Calculated properties

DFT (r2SCAN) gives tetragonal calcium nickel palladium germanide (Ca2NiPd3Ge4) [P-4m2] a n(Ge 4p) per atom summed over filled states of 3.1 and a germanium 4p band centre (filled states only, Fermi level at zero) of -3.27 eV.
DFT (r2SCAN) predicts that Ba3Al2Ge2 [Immm] has a n(Ba 5p) per atom summed over filled states of 6.0, a barium 5p band centre (filled states only, Fermi level at zero) of -14.00 eV, a n(Al 3p) per atom summed over filled states of 2.5, an aluminum 3p band centre (filled states only, Fermi level at zero) of -2.49 eV, a n(Ge 4s) per atom summed over filled states of 1.5 and a germanium 4s band centre (filled states only, Fermi level at zero) of -8.12 eV.
r²SCAN+rVV10 gives trigonal cesium lead cadmium bromide (Cs3Pb2CdBr9) [P-3m1] a n(Cs 5p) per atom summed over filled states of 6.0, an occupied Cs 5p band centre relative to the VBM of -7.48 eV, a n(Pb 6s) per atom summed over filled states of 1.9, an occupied Pb 6s band centre relative to the VBM of -6.53 eV, a n(Pb 6p) per atom summed over filled states of 1.4 and a n(Cd 4d) per atom summed over filled states of 10.
r²SCAN+rVV10 predicts that Tl2Pb2InBr7 [Imm2] has a n(Tl 6s) per atom summed over filled states of 2.0, an occupied Tl 6s band centre relative to the VBM of -3.91 eV, a n(Tl 6p) per atom summed over filled states of 0.8, a n(Pb 6s) per atom summed over filled states of 2.0, an occupied Pb 6s band centre relative to the VBM of -6.85 eV and a n(Pb 6p) per atom summed over filled states of 1.4.
r²SCAN+U gives orthorhombic Pu2NCl3 [Iba2] a n(Pu 6d) per atom summed over filled states of 1.3, an occupied Pu 6d band centre relative to the VBM of -3.50 eV, a n(Pu 5f) per atom summed over filled states of 5.2, an occupied Pu 5f band centre relative to the VBM of -0.81 eV, a n(N 2p) per atom summed over filled states of 3.9 and an occupied N 2p band centre relative to the VBM of -2.21 eV.
r²SCAN+rVV10 gives rhombohedral lanthanum platinum sulfide (La2PtS) [R-3m] a n(La 5d) per atom summed over filled states of 2.0, a lanthanum 5d band centre (filled states only, Fermi level at zero) of -3.06 eV, a n(La 4f) per atom summed over filled states of 0.2, a lanthanum 4f band centre (filled states only, Fermi level at zero) of -2.79 eV, a n(Pt 5d) per atom summed over filled states of 8.9 and a platinum 5d band centre (filled states only, Fermi level at zero) of -3.76 eV.
DFT (r2SCAN) predicts that orthorhombic TiW intermetallic [Pmma] has a n(Ti 3d) per atom summed over filled states of 2.9, a titanium 3d band centre (filled states only, Fermi level at zero) of -1.42 eV, a n(W 5d) per atom summed over filled states of 5.1 and a tungsten 5d band centre (filled states only, Fermi level at zero) of -2.11 eV.
DFT (r2SCAN) predicts that monoclinic V4WRh intermetallic [C2/m] has a n(V 3d) per atom summed over filled states of 3.9, a vanadium 3d band centre (filled states only, Fermi level at zero) of -1.94 eV, a n(W 5d) per atom summed over filled states of 5.1, a tungsten 5d band centre (filled states only, Fermi level at zero) of -2.57 eV, a n(Rh 4d) per atom summed over filled states of 8.2 and a rhodium 4d band centre (filled states only, Fermi level at zero) of -3.77 eV.
DFT (r2SCAN) predicts that rhombohedral iridium gold silicide (Ir2AuSi4) [R-3m] has a n(Ir 5d) per atom summed over filled states of 8.1, an iridium 5d band centre (filled states only, Fermi level at zero) of -3.97 eV, a n(Au 5d) per atom summed over filled states of 9.5, a gold 5d band centre (filled states only, Fermi level at zero) of -5.23 eV, a n(Si 3p) per atom summed over filled states of 2.7 and a silicon 3p band centre (filled states only, Fermi level at zero) of -4.51 eV.
DFT (r2SCAN) gives V5Zn [Cmmm] a n(V 3d) per atom summed over filled states of 4.0, a vanadium 3d band centre (filled states only, Fermi level at zero) of -1.60 eV, a n(Zn 3d) per atom summed over filled states of 9.9 and a zinc 3d band centre (filled states only, Fermi level at zero) of -7.15 eV.
DFT (r2SCAN) gives La2Pd3PtSn4 [P-4m2] a n(La 5d) per atom summed over filled states of 2.0, a lanthanum 5d band centre (filled states only, Fermi level at zero) of -2.22 eV, a n(La 4f) per atom summed over filled states of 0.2, a lanthanum 4f band centre (filled states only, Fermi level at zero) of -1.74 eV, a n(Pd 4d) per atom summed over filled states of 9.3 and a palladium 4d band centre (filled states only, Fermi level at zero) of -3.42 eV.
r²SCAN+U gives Rb2ZnNp3O12 [C2/m] a n(Np 5f) per atom summed over filled states of 3.5, an occupied Np 5f band centre relative to the VBM of -1.92 eV, a n(O 2p) per atom summed over filled states of 4.5 and an occupied O 2p band centre relative to the VBM of -2.31 eV.
r²SCAN+rVV10 gives monoclinic niobium vanadium sulfide (Nb2VS6) [C2/m] a n(Nb 4d) per atom summed over filled states of 3.9, a n(V 3d) per atom summed over filled states of 3.8, a vanadium 3d band centre (filled states only, Fermi level at zero) of -2.12 eV, a n(S 3p) per atom summed over filled states of 4.4 and a sulfur 3p band centre (filled states only, Fermi level at zero) of -3.37 eV.
DFT (r2SCAN) gives tetragonal cobalt silicide (Co5Si) [P4/mmm] a n(Co 3d) per atom summed over filled states of 7.8, a cobalt 3d band centre (filled states only, Fermi level at zero) of -2.84 eV, a n(Si 3p) per atom summed over filled states of 3.0 and a silicon 3p band centre (filled states only, Fermi level at zero) of -5.75 eV.
DFT (r2SCAN) predicts that Ba2CuZnO2Se2 [P3m1] has a n(O 2p) per atom summed over filled states of 5.4, an oxygen 2p band centre (filled states only, Fermi level at zero) of -2.06 eV, a n(Se 4p) per atom summed over filled states of 5.1 and a selenium 4p band centre (filled states only, Fermi level at zero) of -2.34 eV.
r²SCAN+U gives MgNiMnO(PO4)2 [Pnma] a n(Ni 3d) per atom summed over filled states of 8.2, an occupied Ni 3d band centre relative to the VBM of -2.38 eV, a n(Mn 3d) per atom summed over filled states of 4.8, an occupied Mn 3d band centre relative to the VBM of -4.30 eV, a n(P 3p) per atom summed over filled states of 1.0 and an occupied P 3p band centre relative to the VBM of -6.06 eV.